DFT results

r²SCAN with HSE06 band edges predicts that Pr vacancy in NaPrO2 in I41/amd (remark: 4f levels left out) has a (−2/−3) charge transition level above the VBM of 1.98 eV and a (−2/−3) charge transition level below the CBM of 2.76 eV.